First-principles data

DFT-HSE06 gives CdN2Si (110) (space group I-42d) (outermost layer N, subsurface CdSi, from the bulk band edges) an E_vac − E_CBM of 3.4 eV.
r²SCAN+U predicts that the (010) surface of MgMnSi2O6 (space group C2/c) (ending in MgO2 over MnO2, from the bulk band edges) has an E_vac − E_CBM of 2.8 eV.
DFT-HSE06 predicts that Sr2Te4Zr (010) (space group Pbam) (outermost layer Sr, subsurface Te, from the bulk band edges) has an E_vac − E_CBM of 4.0 eV.
r²SCAN+rVV10 predicts that Bi2Sn3Te6 (0001) (space group R-3m) (outermost layer Te, subsurface Bi, from the bulk band edges) has an E_vac − E_CBM of 4.2 eV.
DFT-HSE06 gives the (101) surface of Hf2NiRuSb2 (space group I-42d) (ending in Ni over HfSb and Ni, from the bulk band edges) an E_vac − E_CBM of 3.2 eV.
DFT-HSE06 gives the (001) surface of Rb3BAs2 (space group C2/c) (ending in Rb over As, from the bulk band edges) an E_vac − E_CBM of 0.4 eV.
DFT-r2SCAN predicts that the (10-11) surface of Ca2MgO3 (space group P-3m1) (ending in half a plane of O over Ca, O and Mg, from the bulk band edges) has an E_vac − E_CBM of 0.3 eV.
DFT-HSE06 gives gadolinium aluminate perovskite (100) (outermost layer 2 O, subsurface Gd, Al2O2, Gd, 2 O, 2 O, Gd and Al2O, from the bulk band edges) an E_vac − E_CBM of 0.9 eV.
DFT-HSE06 gives Ba2HfS2Te2 (100) (space group I4/mmm) (outermost layer Ba2HfS2Te2, subsurface Ba2HfS2Te2, from the bulk band edges) an E_vac − E_CBM of 4.0 eV.
DFT-r2SCAN gives the (110) surface of CrTa2O6 (space group P42/mnm) (ending in 3 O over Cr2Ta4O6, from the bulk band edges) an E_vac − E_CBM of 4.3 eV.
DFT-r2SCAN gives the (100) facet of Sr2MgWO6 (strontium magnesium tungstate) (space group Fm-3m) (outermost layer a half-occupied layer of Sr2O2, subsurface MgWO4, from the bulk band edges) an E_vac − E_CBM of 0.8 eV.
DFT-HSE06 gives AsBaO6V (011) (space group P2_1/c) (outermost layer O, subsurface O and BaAs, from the bulk band edges) an E_vac − E_CBM of 4.0 eV.